{"compound": "low-cristobalite SiO2(101) carrying 4.9 single silanol (≡Si–OH) sites per nm²", "system": "etch step (*O)2SnF2 + HF(g) + H2O(g) → (*O)SnF3···*OH + H2O(g) (HF adding across the Sn-O back bond, with H2O as the proton's relay; once the site has reacted with 1 HF; Sn in place of the reacting Si atom; the site also has a dative bond to *OH), lateral cell size: 1.63 nm²", "method": "HSE06-D3(BJ)//r2SCAN+rVV10", "remark": "r2SCAN+rVV10 missed its lab check on barriers; a barrierless path may exist; a higher saddle may lie on the way; the product is barely a minimum; the saddle covers only a later part of the step; the saddle covers only part of the step", "activation energy of the reverse reaction starting from the adsorbed products [eV]": 0.03}
{"compound": "cobalt disilicide (CoSi2)", "space_group": "Fm-3m", "system": "suspended (100)-oriented film, 0.71 nm in thickness,, 5-atomic-layer slab, Si termination on both surfaces, ordered F overlayer adsorbed on the upper one at a coverage of 7.1 atoms/nm², 300 K, current ∥ [011]", "method": "r²SCAN", "remark": "not checked against measurements", "ballistic conductance per unit width G/W [G₀/nm]": 6.54, "specific ballistic conductance Gb/A [×10¹⁵ S/m²]": 0.715, "ballistic G/A as a fraction of the bulk value": 0.895, "(σ/τ)/(σ/τ)_bulk at equal constant τ": 0.703, "ballistic conductance normalized to the clean-film value in the same crystallographic direction": 0.912}
{"compound": "adsorbed Mo monomer on compressively strained Cu(110) (3%, biaxial)", "method": "transition-state theory on RPBE with r2SCAN+rVV10's prefactor", "remark": "not checked against measurements; the adatom is metastable, as it's lower once it enters or rearranges the surface; the adatom is partly embedded, or the surface buckles under it; the prefactor is assumed, and may be tenfold off", "rate constant k_hop(25 °C) per path, easiest direction [s⁻¹]": 2.4e+09, "rate constant k_hop(100 °C) per path, easiest direction [s⁻¹]": 1.2e+10, "rate constant k_hop(250 °C) per path, easiest direction [s⁻¹]": 7.7e+10, "rate constant k_hop(400 °C) per path, easiest direction [s⁻¹]": 2.2e+11}
{"compound": "one Nb atom filling a single Ni vacancy 0.7 Å beneath the Si-terminated (111) facet of NiSi2", "method": "BEEF-vdW on rescaled rev-vdW-DF2 geometries", "remark": "the same calculation in rev-vdW-DF2 missed its lab check on pure metals; reference state: a whole plane shifted sideways, so it may depend on the slab's size", "E_seg (vs. equivalent site 3.8 Å deep, negative when this site is preferred) [eV]": -0.86}
{"compound": "the reaction Ni(CH3N(CH3)CH2C(CH3)O)(dmap)* → Ni(dmap)* + CH3N(CH3)CH2C(CH3)O* on Ni(111)", "system": "dmap: 1-dimethylamino-2-propoxide", "method": "RPBE//rev-vdW-DF2", "remark": "no saddle was found on the path", "barrier along the proposed path, relative to the adsorbed reactant [eV]": 0.22}
{"compound": "beta-gallium oxide", "system": "V_{Ga}-V_{O} associate, charge 0, spin 1/2, on the Ga site with 4 O at a mean 1.84 Å and the O site with 3 Ga at a mean 1.91 Å, about Cs symmetry, nucleus: O with 2 Ga at 1.96 to 1.98 Å, with the most spin", "method": "DD-PBE0 on HSE06 geometries", "isotropic hyperfine parameter a for ¹⁷O [MHz]": -49.4, "¹⁷O anisotropic hfi parameter (A∥ − a)/2 [MHz]": -136, "nuclear quadrupole coupling constant of ¹⁷O [MHz]": -14.7, "Voronoi spin population of the atom [electrons]": 0.937}
{"compound": "amorphous InGaZnO4 with a low mass density of 4.75 g cm⁻³", "system": "In atom (bonded to 5 O; 3.10 Å from the defect) at an O vacancy holding one H (charge +1; as H on metal; the missing O was bonded to 1 Ga and 2 Zn; nearest metals Ga at 1.8 Å, Zn at 2.1 Å, Zn at 2.8 Å, In at 3.1 Å and Ga at 3.7 Å)", "method": "r²SCAN", "remark": "not checked against measurements; a learned potential made the glass; without the cell's charged background, about 0.2 eV higher per unit of positive charge; with the core hole its sign may differ", "initial-state In 1s binding energy relative to the average for indium in the defect-free film [eV]": 0.30, "initial-state ΔBE(In 1s) vs. the same atom without the defect [eV]": 0.22}
{"compound": "diplatinum silicide (Pt2Si)", "space_group": "I4/mmm", "system": "V_{Pt} defect", "method": "RPBE + dilute-defect thermodynamics", "remark": "not checked against measurements", "effective energy of formation of the defect at low temperature, stoichiometric crystal [eV]": 1.03}
{"compound": "NiAl", "space_group": "Pm-3m", "system": "free-standing 1.29 nm thick (100) film, 9 atomic layers, both faces Al-terminated, with 6.1 H atoms/nm² adsorbed in an ordered layer on the top face", "method": "r²SCAN", "optimized spacing between layers 1 and 2, counted from the top surface [Å]": 1.349, "optimized spacing between layers 2 and 3, counted from the top surface [Å]": 1.479, "optimized spacing between layers 3 and 4, counted from the top surface [Å]": 1.423}
{"compound": "aqueous-phase scission of the gallium–phosphorus bond in GaCl2(H2O)-PH2 (a molecular model for GaP) by H3PO4", "system": "extra explicit waters: 3, etchant: 1 M, path: new group binds to the metal first", "method": "ωB97M-V/C-PCM//B3LYP-D4", "remark": "this method missed its lab check; includes the metal's uptake of water; the metal may hold too few waters", "ΔG of the product complex vs. separated reactants (25 °C) [kJ/mol]": -15.4}
{"compound": "wurtzite AlN with 27.1% Sc on the cation sublattice", "system": "stress-free, one Al35Sc13N48 SQS, most favourable unconstrained ferroelectric reversal path identified in a cell of 48 f.u.", "method": "r2SCAN+rVV10", "V/N_cation at the transition state [Å^3]": 22.89, "ratio of lattice constants c/a at the transition state": 1.544, "calculated band gap (at the transition state) [eV]": 3.21}
{"compound": "clean Si(001)-2×1", "system": "band of the Si-H stretch of SiH bonded to three Si (one mode per cell) at the reacting site after the step SiH3Cl(g) → SiH2Cl* + H* (at the two atoms of one dimer (bare Si and bare Si)), 2.4 nm² cell", "method": "GGA-PBEsol", "remark": "the product may have lower forms", "mean bond distance of the stretching bonds [Å]": 1.507}
{"compound": "α-alumina", "system": "C_{Al} defect, charge state +1, off-center C, free-carrier scattering neglected, defect concentration 1×10²⁰ cm⁻³, 300 K, RTA", "method": "HSE06 (partly with r2SCAN force constants) + T-matrix and Boltzmann transport", "remark": "the same calculation in r2SCAN missed its lab check on dopants that give free carriers; the defect's scattering is probably a little low", "upper cutoff frequency for 50% of the cumulative phonon thermal conductivity [THz]": 3.9, "cutoff phonon mean free path for 50% accumulation of κ_lat [nm]": 65}
{"compound": "junction of two Cu3Au-type Al3Sc(111) electrodes separated by a layer of F with an areal density of 8.1 atoms nm⁻²", "system": "bottom-up stacking order, aligned close-packed rows, the two electrodes twinned with respect to each other", "method": "RPBE", "remark": "the same calculation in r2SCAN missed its lab check; an idealized interface; a lower structure may exist", "work of separation at the weakest cut [J m-2]": 0.91}
{"compound": "Nb(110) with its terrace covered by 0.8 Cl per nm²", "system": "etch step *NbCl + *Cl → NbCl2(g) (the Nb is an adatom, and takes Cl from the terrace), in-plane supercell area: 1.23 nm2", "method": "RPBE//r2SCAN+rVV10", "remark": "not checked against measurements; its electronic state is in doubt", "reaction energy excluding product desorption [eV]": 0.06}
{"compound": "beta-Si3N4", "space_group": "P63/m", "system": "Zn on Si's site, charge 0, spin 1, about Cs symmetry, nucleus: N with 2 Si at 1.73 Å and 1 Zn at 1.99 Å, 3.05 Å from the atom with the most spin", "method": "PBEsol on HSE06 geometries", "isotropic hyperfine parameter A_iso of ¹⁴N [MHz]": 4.87, "dipolar hyperfine coupling T of ¹⁴N (A∥ = A_iso + 2T) [MHz]": 9.49, "¹⁴N quadrupole coupling constant e²qQ/h [MHz]": 1.65, "Voronoi spin population of the atom [electrons]": 0.398}
{"compound": "the reaction Ti(N(CH3)2)Cl2* → TiCl2* + N(CH3)2* on N/Ti-terminated TiN(100)", "method": "harmonic transition-state theory on rev-vdW-DF2", "remark": "this method missed its lab check on barriers", "log10(k1/s⁻¹), forward step, T = 200 °C": -4.4, "log10(k1/s⁻¹), forward step, T = 300 °C": -1.4, "log10(k1/s⁻¹), forward step, T = 400 °C": 0.7, "log10(k_rev/s⁻¹) at 300 °C, per site at unit coverages": 6.1}
{"compound": "gaseous Sn(NEtMe)4", "system": "name: tetrakis(ethylmethylamido)tin", "method": "ωB97M-V//ωB97X-D3(BJ)", "Sn 5p character of the excess-electron orbital in the relaxed anion [%]": 30, "N 2p character of the excess-electron orbital in the relaxed anion [%]": 30, "Sn 5s character of the excess-electron orbital in the relaxed anion [%]": 20, "N 2s character of the excess-electron orbital in the relaxed anion [%]": 6, "C 2p character of the excess-electron orbital in the relaxed anion [%]": 5, "H 1s character of the excess-electron orbital in the relaxed anion [%]": 5}
{"compound": "gas-phase electron-impact dissociative ionization TiF4(AsH3) + e⁻ → F⁺ + TiF3(AsH3) + 2e⁻", "method": "PBE0-D3(BJ)//ωB97X-D3(BJ)", "remark": "not checked against measurements", "thermochemical reaction threshold ΔE(0 K) [eV]": 22.84}
{"compound": "the gas-phase oxidative addition Ir(acac)(CO)2 + H2 → IrH2(acac)(CO)2", "system": "acac: acetylacetonate", "method": "ωB97X-D3(BJ)", "ΔS‡(298 K, 1 bar) relative to separated reactants on the singlet surface [J/(mol K)]": -104.8, "zero-point vibrational energy contribution to the enthalpy of activation from separated reactants along the singlet path [kJ/mol]": 9.1}
{"compound": "wurtzite aluminum nitride", "system": "N_{i} defect, charge +1, spin 1, about Cs symmetry, nucleus: N with 1 N at 1.27 Å and 2 Al at 1.90 to 1.92 Å, part of the defect and with the most spin, mean of 2 alike", "method": "DD-PBE0 on HSE06 geometries", "isotropic hyperfine parameter A_iso of ¹⁴N [MHz]": 9.60, "dipolar hyperfine coupling T of ¹⁴N (A∥ = A_iso + 2T) [MHz]": 12.6, "¹⁴N quadrupole coupling constant e²qQ/h [MHz]": -1.59, "Voronoi spin population of the atom [electrons]": 0.819}
{"compound": "bixbyite indium oxide", "space_group": "Ia-3", "system": "B_{i} defect, q = +3, without phonon-carrier scattering", "method": "PBEsol (partly with r2SCAN force constants) + T-matrix and Boltzmann transport", "remark": "the same calculation in r2SCAN missed its lab check on dopants that give free carriers; the defect's scattering is probably a little low; rough, as it's largely extrapolated to long waves", "lattice thermal conductivity (LTC) with 1 × 10^21 defects/cm^3 at room temperature [W m⁻¹ K⁻¹]": 4.77}
{"compound": "parallel bilayer of PtS2 on HfS2 midway between AbC AbC and AbC BcA stacking", "system": "stacking notation starts at the bottom, capitals mark anions, common in-plane lattice imposed on the layers", "method": "rev-vdW-DF2", "remark": "not checked against measurements; sensitive to the choice of valence shells", "stacking energy relative to AbC AbC [meV per unit cell]": 32.96, "vertical separation between the closest atomic planes of neighboring layers [Å]": 3.045}
{"compound": "gaseous WO2F2", "system": "name: difluorodioxotungsten", "method": "binary-encounter-Bethe (BEB) theory on Hartree-Fock orbitals with an ωB97M-V threshold", "remark": "not checked against measurements; Hartree-Fock's electronic state may differ from DFT's", "electron-impact ionization rate constant (Maxwellian EEDF, Te = 2 eV) [m³/s]": 3e-17, "electron-impact ionization rate constant (Maxwellian EEDF, Te = 3 eV) [m³/s]": 4.1e-16, "electron-impact ionization rate constant (Maxwellian EEDF, Te = 5 eV) [m³/s]": 4.2e-15, "electron-impact ionization rate constant (Maxwellian EEDF, Te = 10 eV) [m³/s]": 3.2e-14}
{"compound": "O vacancy with added NH near the a-HfO2/a-In2O3 interface", "system": "1.0 Å into the a-HfO2 from interface 1", "method": "r²SCAN", "remark": "one site in one model; a lower structure may be missing; the passivant doesn't stay bonded at the defect; its depth differs with its charge; not checked against measurements", "binding energy relative to an isolated NH radical (positive if bound) with the Fermi level at the valence band maximum of amorphous In2O3 [eV]": 3.77, "energy released on attaching a gas-phase NH radical with EF midway between the VBM and CBM of amorphous In2O3 [eV]": 2.69}
{"compound": "a 2-atom Ru cluster on chlorinated monoclinic HfO2(-111), with 2.3 terminal Cl and 6.9 bridging Cl per nm²", "system": "lowest form found, including any reaction with the surface", "method": "GGA-PBEsol", "remark": "the same calculation in r2SCAN+rVV10 missed its lab check; may include a change of the surface itself; it reacts with the surface, and a lower structure may well be missing", "per-atom dissociation energy of the supported cluster into isolated adatoms [eV]": -0.03, "E_form per atom (vs. bulk metal) [eV]": 3.00, "average energy per atom needed to remove all atoms of the cluster from the surface to vacuum as free atoms [eV]": 4.76}
{"compound": "gaseous GeH2(C2H4)", "system": "name: (ethylene)dihydridogermanium", "method": "ωB97X-D3(BJ)", "center-to-ligand Ge-H separation [Å]": 1.571, "shortest centre–ligand Ge–C bond distance [Å]": 2.225, "max. central atom-ligand distance d(Ge-C) [Å]": 2.444, "C2H4-Ge-H angle [degrees]": 89, "H–Ge–H angle [degrees]": 98}
{"compound": "the gas-phase protolysis IrF6 + HCl → IrClF5 + HF", "method": "r2SCAN-D4//ωB97X-D3(BJ)", "remark": "the same calculation in ωB97M-V missed its lab check on activation energies; one step's saddle wasn't found in DFT; strong spin-orbit coupling is left out", "transition-state enthalpy at 298 K (relative to the separated reactants, quartet path, step 2 of 2) [kJ/mol]": 164.2}
{"compound": "amorphous In-Ga-O with In:Ga = 1:5", "system": "O atom (bonded to 3 Ga at 1.82 to 2.04 Å), defect-free, melt-quenched sample 1", "method": "HSE06 on r2SCAN geometries", "remark": "such values missed their lab check; a learned potential made the glass", "¹⁷O quadrupolar coupling constant C_Q [MHz]": 5.94}
{"compound": "Al–acac bond breaking (Al(acac)Cl* → AlCl* + acac*) on the Al/Ir-terminated IrAl(110) slab", "system": "acac: acetylacetonate", "method": "harmonic transition-state theory on optB88-vdW//rev-vdW-DF2", "remark": "the same calculation in rev-vdW-DF2 missed its lab check on barriers; DFT didn't follow the whole path", "log10(k1/s⁻¹), forward step, T = 200 °C": -1.1, "log10(k1/s⁻¹), forward step, T = 300 °C": 1.6, "log10(k1/s⁻¹), forward step, T = 400 °C": 3.5, "log10(k_rev/s⁻¹) at 300 °C, per site at unit coverages": 8.9}
{"compound": "Cl adatom overlayer on W(110)", "system": "periodic surface cell of 1.14 square nanometres", "method": "RPBE//rev-vdW-DF2", "E_form per adsorbate (mean, 0.9 nm⁻², Cl2(g) reference) [eV]": -2.38, "E_form per adsorbate (mean, 3.5 nm⁻², Cl2(g) reference) [eV]": -2.40, "E_form per adsorbate (mean, 5.3 nm⁻², Cl2(g) reference) [eV]": -2.33, "E_form per adsorbate (mean, 7.0 nm⁻², Cl2(g) reference) [eV]": -2.16, "E_form per adsorbate (mean, 8.8 nm⁻², Cl2(g) reference) [eV]": -2.06, "E_form per adsorbate (mean, 10.5 nm⁻², Cl2(g) reference) [eV]": -1.89}
{"compound": "reaction COOH* → CO* + OH* on Al-terminated γ-TiAl(110)", "method": "optB88-vdW//rev-vdW-DF2", "remark": "the same calculation in rev-vdW-DF2 missed its lab check", "activation barrier relative to the adsorbed reactant [eV]": 0.03}